{"compound": "Ru2Ir", "space_group": "C2/c, #15", "method": "LDA", "ρ_calc [g/cm3]": 16.38, "⟨d_NN⟩ [Å]": 2.630, "lattice parameter along the a axis [Å]": 8.065, "cell parameter along the b axis [Å]": 4.658, "lattice constant c [Å]": 5.037, "conventional unit cell angle β [°]": 122.3}
{"compound": "ordered Ge0.5Si0.5O2", "space_group": "I-4m2, #119", "method": "PBE", "electron band mass [m₀]": 0.37}